Computed values

| Formula | Symmetry | Functional | Result |
|---|---|---|---|
| Ge2La2Pd | C2/m | r2SCAN | imaginary part of the interband dielectric function at 0.5 eV 37; imaginary part of the interband dielectric function at 0.75 eV 26; imaginary part of the interband dielectric function at 1 eV 19; imaginary part of the interband dielectric function at 1.25 eV 18; imaginary part of the interband dielectric function at 1.5 eV 17; imaginary part of the interband dielectric function at 2 eV 17 |
| Sc2Rh5SiB2 | P4/mbm | r2SCAN | imaginary part of the interband dielectric function at 3 eV 13; imaginary part of the interband dielectric function at 5 eV 12 |